Computed values

DFT-r2SCAN gives Sr2HfZrO6 [Pmm2] (at 12 GPa) (remark: doubtful) a directional harmonic mean hole mass ⟨1/m<sub>h</sub>*⟩⁻¹ of 1.205 mₑ.
LAK gives AgLi<sub>3</sub>Se<sub>2</sub> [R-3m] a directional harmonic mean hole mass ⟨1/m<sub>h</sub>*⟩⁻¹ of 0.629 mₑ.
WC gives KInH<sub>2</sub>O<sub>2</sub> [Amm2] a directional harmonic mean hole mass ⟨1/m<sub>h</sub>*⟩⁻¹ of 0.376 mₑ.
DFT (LDA) gives 2H β-gallium monoselenide (1 GPa) a directional harmonic mean hole mass ⟨1/m<sub>h</sub>*⟩⁻¹ of 0.184 mₑ. In the lab, GaSe (hexagonal, P63/mmc) at ambient pressure shows a hole mass of 0.2 m_e (along c).
GLLB-SC predicts that CdZn<sub>3</sub>S<sub>3</sub>Se [Pm] has a directional harmonic mean hole mass ⟨1/m<sub>h</sub>*⟩⁻¹ of 0.459 mₑ.
DFT-PBE gives YGa<sub>2</sub>Al<sub>3</sub>N<sub>6</sub> [P3m1] ((11-20)-plane biaxial strain: +3%, cell clamped out of plane) a directional harmonic mean hole mass ⟨1/m<sub>h</sub>*⟩⁻¹ of 0.508 mₑ, a strain energy of 25.00 meV/atom and an avg. in-plane stress (+ = tension) of 10.47 GPa.
DFT (LDA) predicts that Ga<sub>4</sub>TeSe<sub>3</sub> [P3m1] (shear strain of +1.5% between the [1-100] and [0001] directions) (remark: doubtful: the gap is so narrow that the bands may be inverted) has a directional harmonic mean hole mass ⟨1/m<sub>h</sub>*⟩⁻¹ of 0.098 mₑ.
DFT-PBEsol gives sodium metagermanate (Na<sub>2</sub>GeO<sub>3</sub>) [Cmc2<sub>1</sub>] a directional harmonic mean hole mass ⟨1/m<sub>h</sub>*⟩⁻¹ of 3.312 mₑ.